First-principles data

ditantalum silicide (Ta₂Si) (No. 140), Pd(Si) defect, substituted fraction x = 1/8 by BEEF-vdW → density of states within about 0.4 eV of the Fermi energy 0.605 states/eV per atom
Li₃Al₂GaO₆ (No. 8) by DFT (r2SCAN) → average bond length from Al to its 4 closest atoms 1.802 angstrom, average bond length from Ga to its 4 closest atoms 1.900 angstrom